r²SCAN+U run on monoclinic Zn2MnP2O8 (P2_1/c) finished: bandgap pressure coefficient αP = 15.8 meV/GPa, calculated band gap volume deformation potential = -1.13 eV, calculated logarithmic volume derivative of the minimum direct bandgap = -0.95 eV, fractional change in magnetic moment per fractional change in volume = 0.02, B = 71.6 GPa
r²SCAN+rVV10 run on monoclinic Al2Te5 (C2/m) finished: bandgap pressure coefficient αP = -68.0 meV/GPa, calculated band gap volume deformation potential = 1.21 eV, B = 17.8 GPa
r²SCAN+U run on orthorhombic V2CoMg2O8 (Cmce) finished: bandgap pressure coefficient αP = -13.2 meV/GPa, calculated band gap volume deformation potential = 1.63 eV, calculated logarithmic volume derivative of the minimum direct bandgap = 1.45 eV, fractional change in magnetic moment per fractional change in volume = -0.03, B = 124 GPa
r²SCAN+U run on triclinic Fe3MnBi4O12 (P1) finished: bandgap pressure coefficient αP = -24.2 meV/GPa, calculated band gap volume deformation potential = 2.39 eV, fractional change in magnetic moment per fractional change in volume = 0.20, B = 98.7 GPa
r2SCAN run on ilmenite-type magnesium metastannate finished: bandgap pressure coefficient αP = 38.8 meV/GPa, calculated band gap volume deformation potential = -6.14 eV, calculated logarithmic volume derivative of the minimum direct bandgap = -5.59 eV, B = 158 GPa
r²SCAN+rVV10 run on Sr2LaAgSe4 (P2/m) finished: bandgap pressure coefficient αP = -58.8 meV/GPa, calculated band gap volume deformation potential = 3.09 eV, calculated logarithmic volume derivative of the minimum direct bandgap = 2.37 eV, B = 52.5 GPa
r2SCAN run on MgPt(BO3)2 (R-3) finished: bandgap pressure coefficient αP = 10.9 meV/GPa, calculated band gap volume deformation potential = -1.70 eV, calculated logarithmic volume derivative of the minimum direct bandgap = -2.60 eV, B = 157 GPa
r2SCAN run on triclinic ordered Rb0.5Li0.5NH2SO3 (P-1) finished: bandgap pressure coefficient αP = 163 meV/GPa, calculated band gap volume deformation potential = -3.55 eV, calculated logarithmic volume derivative of the minimum direct bandgap = -3.67 eV, B = 21.8 GPa
r2SCAN run on monoclinic ScYO2S (P2_1/m) finished: bandgap pressure coefficient αP = 4.6 meV/GPa, calculated band gap volume deformation potential = -0.30 eV, B = 66.0 GPa
r2SCAN run on Ba4Pt3O9 (P1) finished: bandgap pressure coefficient αP = 15.3 meV/GPa, calculated band gap volume deformation potential = -1.52 eV, calculated logarithmic volume derivative of the minimum direct bandgap = -1.68 eV, B = 99.8 GPa
r²SCAN+rVV10 run on orthorhombic K3WOS4H (Pmn2_1) finished: bandgap pressure coefficient αP = -55.8 meV/GPa, calculated band gap volume deformation potential = 1.20 eV, calculated logarithmic volume derivative of the minimum direct bandgap = 1.20 eV, B = 21.6 GPa
r2SCAN run on monoclinic Li6Ge2O7 (P2_1/c) finished: bandgap pressure coefficient αP = 45.5 meV/GPa, calculated band gap volume deformation potential = -3.71 eV, calculated logarithmic volume derivative of the minimum direct bandgap = -3.71 eV, B = 81.5 GPa